Crystal; Symmetry; System; Method; Energy to replace an electron hole with H⁺ [eV]
CaAl2O4; #11; point defect H_i; derived from the study of a defect (r²SCAN, against HSE06's band edges), and from the study of self-trapping (r²SCAN, with the carrier's self-interaction removed); -0.83
LBO (LiB3O5); -; -; derived from the study of a defect (r²SCAN, against HSE06's band edges), and from the study of self-trapping (r²SCAN, with the carrier's self-interaction removed); -1.21
CaTa2O6; Pbcn; -; derived from the study of a defect (r²SCAN, against HSE06's band edges), and from the study of self-trapping (r²SCAN, with the carrier's self-interaction removed); -1.78
BaNb2O6; #147; -; derived from the study of a defect (r²SCAN, against HSE06's band edges), and from the study of self-trapping (r²SCAN, with the carrier's self-interaction removed); -1.71